Simulation summary

crystal; space group; case; functional; remark; result
diamond cubic Si; Fd-3m; C on Si's site next to interstitial O, charge 0, Cs symmetry, local vibrational mode: the 2nd highest of 5; RPBE at r2SCAN's lattice; -; harmonic vibrational frequency (64-site supercell, single k-point) 671 1/cm
amorphous-phase InGaZnO4; -; "In atom (neighbours O at 2.06, 2.10, 2.18, 2.21 and 2.24 Å; nearest metal Ga at 3.13 Å; 5.1 Å from the defect) at an O vacancy holding two H (charge +1; as one H on metal and a hydroxyl; the missing O was bonded to 1 In and 2 Ga; nearest metals Ga at 2.0 Å, Ga at 2.2 Å, In at 2.3 Å, Zn at 2.9 Å and Zn at 3.0 Å)"; LAK on r2SCAN geometries; "not checked against measurements; a learned potential made the glass; it may ionize in a larger cell; the isotropic part lacks core polarization; this form is never the stable one in HSE06"; "isotropic hyperfine constant A_iso of ¹¹⁵In 243 MHz; ¹¹⁵In HFCC (smallest-magnitude principal component) 240 MHz; middle eigenvalue of the In-115 hyperfine matrix (ordered by magnitude) 240 MHz; largest-magnitude principal value of the ¹¹⁵In hyperfine tensor 249 MHz"
Ge(100)-(2×1), with one H on each dimer atom; -; reaction Ge-H* + HfCl4 → Ge-HfCl3* + HCl (ligand exchange on a hydrogen-ended surface), 1.28 nm² cell; r2SCAN+rVV10; not checked against measurements; "transition-state energy relative to the adsorbed state 1.49 eV; E_TS − E(separated reactants) 0.93 eV; activation energy of the reverse reaction starting from the adsorbed products 0.21 eV; max(E_j − E_i) over all states i and later states j of the reaction path, including the desorbed state 1.71 eV"
interstitial H in amorphous In-Ga-Zn oxide (In:Ga:Zn = 2:1:2); -; charge +1, as a hydroxyl whose O is bonded to Ga at 1.91 Å, Zn at 2.08 Å, In at 2.57 Å, with the next O 1.7 Å from H; DFT (r2SCAN); "a learned potential made the glass; this method's wavenumbers just missed their lab check"; "ν_O-H (harmonic) 3109 1/cm; oxygen–hydrogen bond length 0.997 Å; H Bader charge 0.62 e"
hexagonal lanthanum oxide; P-3m1; gallium hopping between interstitial positions, path: the lowest for long-range travel within one plane, charge +1; DFT (PBEsol); "a rival form or path lies close; not checked against measurements"; "migration volume (positive if pressure raises the barrier) 16.3 Å³; rate of change of the diffusion barrier with equibiaxial tensile strain in the (001) plane -60 meV/%; minimum strain derivative of the migration barrier over orientations, uniaxial stress along [100] (tensile strain positive) -44 meV/%; upper limit over orientations of the slope of hopping barrier versus tensile strain, uniaxial loading along [100] 53 meV/%"
AlAs (aluminum arsenide); -; point defect Ba_Al; DD-RSH-CAM; this method missed its lab check on levels; "zero-phonon transition energy for hole capture by the q = -1 defect 1.27 eV; relaxation energy for hole capture in charge state -1 0.27 eV; avg. phonon energy (h⁺ capture at q = -1) 27 meV; lower limit of the Huang-Rhys parameter for hole capture at q = -1 10.0; crossing-point barrier for nonradiative multiphonon hole capture by the center in charge state -1 0.92 eV; luminescence band maximum for radiative capture of a hole by the defect with charge -1 1.00 eV"
product complex of the gas-phase reaction HfCp2Cl2 + cyclo[NHSiH2NHSiH2] → Hf(cyclo[NSiH2NHSiH2])Cp2Cl + HCl; -; "singlet; second reactant: a molecular model of a silazane ring of two Si; surface modeled: silicon nitride"; ωB97M-V//ωB97X-D3(BJ); "not checked against measurements; a structure keeps a stray imaginary mode"; ΔH_298 with respect to the isolated reactants 32.8 kJ/mol
dissociation of adsorbed cyclo[C(CH2CH3)CH2CH2CH2CH2] into cyclo[C(CH2CH3)CH2CH2CH2CH]* and H* on Al/Ir-terminated IrAl(110); -; -; harmonic transition-state theory on rev-vdW-DF2; this method missed its lab check on barriers; "log10 of the forward rate coefficient in s⁻¹ at 200 °C 8.7; log10 of the forward rate coefficient in s⁻¹ at 300 °C 9.5; log10 of the forward rate coefficient in s⁻¹ at 400 °C 10.0; log10 of the backward rate constant in site⁻¹ s⁻¹ at 300 °C and unit coverages 1.0"